DFT results

We ran PET-OMat-S (machine-learned potential) on AlIn7Sb7As in Pm, #6 and found that its atomic volume is 34.8 Å³ per atom.